First-principles data

Crystal  Space group  Case  Functional  Remark  E_form [eV atom⁻¹]
hexagonal Cu₂PdY₃Mg₃  P-62m  -  vdW-DF2  doubtful: it includes the strain energy of another functional's geometry  -0.43
monoclinic Mo₃TaSe₂S₄Te₂  Cm  -  HSE06+D3(BJ)  doubtful: it includes the strain energy of another functional's geometry  -0.81
monoclinic ZrSe₂Cl₂  C2/m  two-dimensional crystal, 1 layer  rev-vdW-DF2  -  -1.37
monoclinic HgAg₂GeS₃Se  Cm  -  r2SCAN+SOC  doubtful: it includes the strain energy of another functional's geometry  -0.29
tetragonal PtCo₄  I4/m  -  DFT-r2SCAN  doubtful: it includes the strain energy of another functional's geometry  -0.05
trigonal Zn₄Au₃Rh₂  P-3m1  -  DFT-PBEsol  -  -0.28
MgHfNiZn  F-43m  -  PET-OMat-S (machine-learned potential)  -  -0.26
orthorhombic Cu₂SiSe₃  Cmc2₁  -  DFT-HSE06  -  -0.42
trigonal Sc₃GeS₂  P-3m1  -  r2SCAN+SOC  doubtful: it includes the strain energy of another functional's geometry  -1.75
monoclinic MnMgF₄  C2/c  -  vdW-DF2  doubtful: it includes the strain energy of another functional's geometry  -3.24
orthorhombic PtY₃  Pnma  -  SOGGA  doubtful: it includes the strain energy of another functional's geometry  -0.64
TbScGe  I4/mmm  -  SevenNet-l3i5 (machine-learned potential)  -  -0.75